Q: What does PBEsol give for neutral Va_Zr in Hf3MoN6WZr (R3) (48-atom cell, from the pure elements) (remark: doubtful: the cell's symmetry or starting geometry may have kept it from a lower structure)?
A: The energy of formation is 2.43 eV.

Task: estimate the r2SCAN result for neutral Va_Zn in C15 HfZn2 (Fd-3m) (24-atom cell, Zn-rich).
Answer: energy of formation 1.91 eV

Task: estimate the PBE+D3(BJ) result for neutral Va_Ti in S4TiZr (P-3m1) (24-atom cell, from the pure elements).
Answer: energy of formation 7.57 eV

Q: What does PET-MAD-S 1.6 (machine-learned potential) give for neutral Va_Nb in cubic Nb3Sn (32-atom cell, Sn-rich)?
A: The energy of formation is 2.35 eV.